Relaxed structures from a DFT study of CO2 adsorbed on Si/Ti-terminated Ti5Si3(0001)

They can include metastable forms and reference structures, such as a clean host or a free molecule. Learned potentials proposed many of the starting structures, and made any amorphous part.

A slab (CO2Si36Ti54, net moment 2.6 μB), relaxed in rev-vdW-DF2 with the first 48 atoms held:
93
Lattice="12.894 0 0 -6.447 11.1665 0 0 0 22.5" pbc="T T F"
Si 6.447 0.807 6
Si 2.525 1.458 6
Si 10.369 1.458 6
Ti 0 1.858 6
Ti 4.838 2.793 6
Ti 8.056 2.793 6
Si 0 4.529 6
Si 3.922 5.18 6
Si 8.972 5.18 6
Ti 6.447 5.58 6
Ti -1.609 6.515 6
Ti 1.609 6.515 6
Si 6.447 8.251 6
Si -2.525 8.902 6
Si 2.525 8.902 6
Ti 0 9.303 6
Ti -4.838 10.237 6
Ti 4.838 10.237 6
Ti 4.298 0 7.276
Ti 8.596 0 7.276
Ti -2.149 3.722 7.276
Ti 2.149 3.722 7.276
Ti -4.298 7.444 7.276
Ti 4.298 7.444 7.276
Ti 1.609 0.929 8.552
Ti 11.285 0.929 8.552
Ti 6.447 1.864 8.552
Si 3.922 2.264 8.552
Si 8.972 2.264 8.552
Si 0 2.915 8.552
Ti 4.838 4.651 8.552
Ti 8.056 4.651 8.552
Ti 0 5.586 8.552
Si -2.525 5.987 8.552
Si 2.525 5.987 8.552
Si 6.447 6.637 8.552
Ti -1.609 8.373 8.552
Ti 1.609 8.373 8.552
Ti 6.447 9.308 8.552
Si -3.922 9.709 8.552
Si 3.922 9.709 8.552
Si 0 10.36 8.552
Ti 4.298 0 9.829
Ti 8.596 0 9.829
Ti -2.149 3.722 9.829
Ti 2.149 3.722 9.829
Ti -4.298 7.444 9.829
Ti 4.298 7.444 9.829
Ti 0.007 1.824 11.047
Ti -4.863 10.261 11.047
Ti 4.872 10.257 11.02
Si 6.44 0.782 11.075
Si 2.558 1.477 11.083
Ti 4.865 2.809 11.075
Ti 8.022 2.811 11.083
Si -0.002 4.482 11.113
Si 3.896 5.186 11.076
Si 8.995 5.194 11.086
Ti 6.445 5.543 11.084
Ti -1.581 6.532 11.089
Ti 1.583 6.531 11.078
Si -2.566 8.924 11.113
Si 2.574 8.93 11.146
Ti 0.001 9.273 11.079
Si 10.339 1.48 11.155
Si 6.452 8.216 11.154
Ti 4.308 0.025 12.532
Ti 8.531 0.051 12.528
Ti 2.175 3.718 12.532
Ti 10.711 3.74 12.542
Ti 4.312 7.364 12.528
Ti 8.593 7.406 12.542
Ti 1.581 0.912 13.432
Si 3.831 9.656 13.413
Ti 6.443 1.844 13.47
Ti 4.819 4.657 13.471
Ti 8.09 4.67 13.485
Ti -0.002 5.579 13.485
Ti 1.56 8.344 13.483
Ti -1.618 8.375 13.485
Si -0.004 2.912 13.567
Si -3.926 9.707 13.567
Ti 11.335 0.858 13.688
Si 3.947 2.278 13.684
Si 8.932 2.292 13.679
Si -2.486 6.009 13.705
Si 2.482 5.992 13.695
Si 6.451 6.588 13.682
Ti 6.411 9.389 13.688
Si -0.017 10.319 13.697
C 5.777 10.78 15.167
O 11.541 0.558 15.69
O 6.254 9.716 15.689

A slab (CO2Si36Ti54, net moment 1.5 μB), relaxed in rev-vdW-DF2 with the first 48 atoms held:
93
Lattice="12.894 0 0 -6.447 11.1665 0 0 0 22.5" pbc="T T F"
Si 6.447 0.807 6
Si 2.525 1.458 6
Si 10.369 1.458 6
Ti 0 1.858 6
Ti 4.838 2.793 6
Ti 8.056 2.793 6
Si 0 4.529 6
Si 3.922 5.18 6
Si 8.972 5.18 6
Ti 6.447 5.58 6
Ti -1.609 6.515 6
Ti 1.609 6.515 6
Si 6.447 8.251 6
Si -2.525 8.902 6
Si 2.525 8.902 6
Ti 0 9.303 6
Ti -4.838 10.237 6
Ti 4.838 10.237 6
Ti 4.298 0 7.276
Ti 8.596 0 7.276
Ti -2.149 3.722 7.276
Ti 2.149 3.722 7.276
Ti -4.298 7.444 7.276
Ti 4.298 7.444 7.276
Ti 1.609 0.929 8.552
Ti 11.285 0.929 8.552
Ti 6.447 1.864 8.552
Si 3.922 2.264 8.552
Si 8.972 2.264 8.552
Si 0 2.915 8.552
Ti 4.838 4.651 8.552
Ti 8.056 4.651 8.552
Ti 0 5.586 8.552
Si -2.525 5.987 8.552
Si 2.525 5.987 8.552
Si 6.447 6.637 8.552
Ti -1.609 8.373 8.552
Ti 1.609 8.373 8.552
Ti 6.447 9.308 8.552
Si -3.922 9.709 8.552
Si 3.922 9.709 8.552
Si 0 10.36 8.552
Ti 4.298 0 9.829
Ti 8.596 0 9.829
Ti -2.149 3.722 9.829
Ti 2.149 3.722 9.829
Ti -4.298 7.444 9.829
Ti 4.298 7.444 9.829
Ti -1.578 6.533 11.028
Ti 1.577 6.534 11.029
Ti 0 9.255 11.043
Si 2.541 1.47 11.07
Si 10.352 1.471 11.07
Ti 0 1.818 11.076
Ti 4.857 2.814 11.075
Ti 8.037 2.813 11.073
Si 0 4.492 11.118
Si 3.873 5.21 11.136
Si 9.02 5.21 11.136
Ti 6.447 5.542 11.095
Si 6.447 8.224 11.072
Si -2.554 8.92 11.127
Si 2.553 8.92 11.127
Ti -4.872 10.255 11.08
Ti 4.872 10.254 11.081
Si 6.447 0.753 11.156
Ti 4.219 0.026 12.535
Ti 8.675 0.024 12.534
Ti 2.126 3.671 12.532
Ti 10.768 3.67 12.532
Ti 4.346 7.484 12.542
Ti 8.549 7.483 12.542
Si 0 10.564 13.405
Ti 1.637 0.924 13.469
Ti 11.259 0.925 13.468
Ti 6.447 1.995 13.453
Ti 4.834 4.654 13.501
Ti 8.06 4.653 13.501
Si -2.566 5.983 13.487
Si 2.565 5.984 13.488
Ti -1.491 8.363 13.53
Ti 1.499 8.37 13.536
Ti 6.449 9.288 13.472
Ti -0.001 5.58 13.606
Si 3.949 2.296 13.707
Si 8.946 2.295 13.706
Si 0 2.829 13.689
Si 6.447 6.59 13.717
Si -3.943 9.711 13.706
Si 3.946 9.713 13.707
C 0 7.151 14.853
O 0.004 8.43 15.158
O 0.002 6.127 15.623

A slab (CO2Si36Ti54, net moment 1 μB), relaxed in rev-vdW-DF2 with the first 48 atoms held:
93
Lattice="12.894 0 0 -6.447 11.1665 0 0 0 22.5" pbc="T T F"
Si 6.447 0.807 6
Si 2.525 1.458 6
Si 10.369 1.458 6
Ti 0 1.858 6
Ti 4.838 2.793 6
Ti 8.056 2.793 6
Si 0 4.529 6
Si 3.922 5.18 6
Si 8.972 5.18 6
Ti 6.447 5.58 6
Ti -1.609 6.515 6
Ti 1.609 6.515 6
Si 6.447 8.251 6
Si -2.525 8.902 6
Si 2.525 8.902 6
Ti 0 9.303 6
Ti -4.838 10.237 6
Ti 4.838 10.237 6
Ti 4.298 0 7.276
Ti 8.596 0 7.276
Ti -2.149 3.722 7.276
Ti 2.149 3.722 7.276
Ti -4.298 7.444 7.276
Ti 4.298 7.444 7.276
Ti 1.609 0.929 8.552
Ti 11.285 0.929 8.552
Ti 6.447 1.864 8.552
Si 3.922 2.264 8.552
Si 8.972 2.264 8.552
Si 0 2.915 8.552
Ti 4.838 4.651 8.552
Ti 8.056 4.651 8.552
Ti 0 5.586 8.552
Si -2.525 5.987 8.552
Si 2.525 5.987 8.552
Si 6.447 6.637 8.552
Ti -1.609 8.373 8.552
Ti 1.609 8.373 8.552
Ti 6.447 9.308 8.552
Si -3.922 9.709 8.552
Si 3.922 9.709 8.552
Si 0 10.36 8.552
Ti 4.298 0 9.829
Ti 8.596 0 9.829
Ti -2.149 3.722 9.829
Ti 2.149 3.722 9.829
Ti -4.298 7.444 9.829
Ti 4.298 7.444 9.829
Ti -1.569 6.534 11.03
Ti 1.569 6.534 11.031
Ti 0 9.285 11.025
Si 6.447 0.76 11.144
Si 2.542 1.461 11.057
Si 10.351 1.461 11.057
Ti 0 1.81 11.069
Ti 4.865 2.805 11.088
Ti 8.029 2.805 11.087
Ti 6.447 5.553 11.081
Si 6.447 8.233 11.057
Si -2.559 8.924 11.124
Si 2.558 8.924 11.124
Ti -4.878 10.257 11.067
Ti 4.876 10.257 11.068
Si 0 4.484 11.181
Si 3.873 5.202 11.154
Si 9.02 5.202 11.154
Ti 4.234 0.044 12.541
Ti 8.66 0.042 12.54
Ti 2.172 3.611 12.533
Ti 10.722 3.611 12.533
Ti 4.375 7.485 12.527
Ti 8.517 7.484 12.527
Si -2.655 5.897 13.38
Si 2.654 5.898 13.381
Ti 1.61 0.923 13.458
Ti 11.285 0.924 13.458
Ti 6.447 1.897 13.496
Ti 4.901 4.614 13.482
Ti 7.991 4.612 13.481
Ti -1.477 8.31 13.484
Ti 1.477 8.311 13.485
Ti 6.447 9.306 13.455
Si 0 10.451 13.484
Ti -0.002 5.673 13.631
Si 0 2.891 13.657
Si 6.447 6.595 13.745
Si -3.945 9.722 13.667
Si 3.946 9.722 13.669
Si 3.972 2.28 13.767
Si 8.922 2.279 13.765
C 0 7.555 14.766
O -1.14 6.979 15.141
O 1.141 6.981 15.142
